{"formula": "amorphous InGaZnO4 of low density (5.24 g/cm³)", "case": "O atom (bonded to 1 In, 1 Ga and 1 Zn; 3.44 Å from the defect) at an O vacancy holding one H (charge -1; as H on metal; the missing O was bonded to 1 In, 1 Ga and 1 Zn; nearest metals Ga at 1.8 Å, Zn at 2.1 Å, In at 2.3 Å, Zn at 2.9 Å and Zn at 3.2 Å)", "xc": "r²SCAN", "remark": "such values missed their lab check; a learned potential made the glass; it may ionize in a larger cell; metals trap two of the electrons, and in HSE06 such forms are almost never as stable as charge +1", "C_Q (e²qQ/h) of ¹⁷O [MHz]": 3.82, "EFG tensor asymmetry": 0.58}